- ordered TlI0.25Cl0.75 (Cmmm, No. 65): r2SCAN+rVV10 distance to the next valence band 0.11 eV
- NaDy(SO4)2·H2O (P3121, No. 152): r2SCAN distance to the next valence band 0.00 eV
- Ba4Ir3TaO12 (R-3m, No. 166): r2SCAN distance to the next valence band 0.15 eV
- ordered CuTe0.5S1.5 (Cc, No. 9): r2SCAN distance to the next valence band 0.02 eV
- In2Te2Se (I41md, No. 109): r2SCAN+rVV10 distance to the next valence band 0.00 eV
- Y3PS6 (Cmc21, No. 36): r2SCAN distance to the next valence band 0.11 eV
- LiAg2AsO4 (I-4): r2SCAN distance to the next valence band 0.12 eV
- Li2Ca2P6O18·8H2O (P-1): r2SCAN distance to the next valence band 0.00 eV
- C18H28Cl4N4O10S2Zn (P-1): r2SCAN+rVV10 distance to the next valence band 0.03 eV
- Na2TbYSe4 (P2/m, No. 10): r2SCAN+rVV10 distance to the next valence band 0.00 eV
- Cs2Cu2ZrTe4 (C222, No. 21): r2SCAN+rVV10 distance to the next valence band 0.33 eV
- KCuSe (P63/mmc): r2SCAN distance to the next valence band 0.00 eV